Computed values

Formula	Space group	Case	Method	Remark	Result
C-type Y2O3	-	nickel replacing yttrium, charge -1, spin 1, on the Y site with 6 O at a mean 2.28 Å, about S6 symmetry, nucleus: Ni with 6 O at 2.24 Å, part of the defect and with the most spin	PBEsol on HSE06 geometries	transition-metal guests' couplings missed their lab check; much of the isotropic part may be the PAW potential's error; the orbital term is left out, and may be large	⁶¹Ni isotropic hyperfine coupling constant a_iso 60.0 MHz
alpha-Al2O3	R-3c	interstitial Ni, charge -1, spin 1/2, about C1 symmetry, nucleus: Ni with 3 O at 1.97 to 2.22 Å and 4 Al at 2.18 to 2.28 Å, part of the defect and with the most spin	PBEsol on HSE06 geometries	transition-metal guests' couplings missed their lab check; this charge is never the stable one	⁶¹Ni isotropic hyperfine coupling constant a_iso -659 MHz; dipolar hyperfine parameter T for ⁶¹Ni (A_∥ = A_iso + 2T) -9.17 MHz